Computed values

Task: estimate the HSE06 result for the point defect Si_Ge in Ag3Ca4Ge [No. 166] (1/4 substitution).
Answer: substitution energy 0.53 eV

Q: What does mBEEF give for V substituting for Mo in TiMoAlN [P63mc] (1 in 8)?
A: The density of states within about 0.4 eV of the Fermi level is 0.562 states/eV per atom.

Task: estimate the PBEsol result for Al4Cu2Co [No. 166].
Answer: density of states within about 0.4 eV of the Fermi level 0.481 states/eV per atom, spin polarisation near the Fermi level -13.02 % and largest spin moment on one atom 0.598 μB

Task: estimate the LDA result for a sheet of silicon monotelluride (SiTe) [No. 5] (2-layer slab).
Answer: ionization energy 4.15 eV